r2SCAN gives hexagonal Ni3In intermetallic (space group P63/mmc, No. 194) a chroma C* of 6, a lightness L* of 83, a redness a* of 0.00, a yellowness b* of 6, a least plasma energy over polarisations of 1.94 eV and a ratio of the second-greatest to the greatest of the three principal plasma energies of 0.63. r2SCAN gives cubic Cr4GeSe8 (space group F-43m, No. 216) a chroma C* of 3, a lightness L* of 65, a redness a* of 3, a yellowness b* of 0.0, a share of sunlight that a flat surface absorbs of 65 % and a transmittance of daylight through a film 10 nm thick of 42 %. r2SCAN gives hexagonal TiCuIn intermetallic (space group P63/mmc, No. 194) a chroma C* of 8, a lightness L* of 75, a redness a* of -2, a yellowness b* of 8, a least plasma energy over polarisations of 2.22 eV and a ratio of the second-greatest to the greatest of the three principal plasma energies of 0.57. r²SCAN+rVV10 gives Sc2CoCuSn2 (space group P3m1) a chroma C* of 3, a lightness L* of 75, a redness a* of 0.00, a yellowness b* of 3, a least plasma energy over polarisations of 1.73 eV and a ratio of the second-greatest to the greatest of the three principal plasma energies of 0.92. r2SCAN gives tetragonal Mn6RhPt intermetallic (space group P4/mmm, No. 123) a chroma C* of 4, a lightness L* of 82, a redness a* of -1, a yellowness b* of 4, a least plasma energy over polarisations of 3.01 eV and a ratio of the second-greatest to the greatest of the three principal plasma energies of 0.69. r2SCAN gives orthorhombic YCoGa2 intermetallic (space group Cmmm, No. 65) a chroma C* of 15, a lightness L* of 79, a redness a* of -1, a yellowness b* of 15, a least plasma energy over polarisations of 1.33 eV and a ratio of the second-greatest to the greatest of the three principal plasma energies of 0.67. r2SCAN gives orthorhombic SnTi3 a chroma C* of 1, a lightness L* of 76, a redness a* of 0.00, a yellowness b* of 1, a least plasma energy over polarisations of 1.39 eV and a ratio of the second-greatest to the greatest of the three principal plasma energies of 0.96. r²SCAN+rVV10 gives tetragonal ErUPt6 intermetallic (space group P4/mmm, No. 123) a chroma C* of 5, a lightness L* of 79, a redness a* of -2, a yellowness b* of -5, a least plasma energy over polarisations of 1.68 eV and a ratio of the second-greatest to the greatest of the three principal plasma energies of 0.95.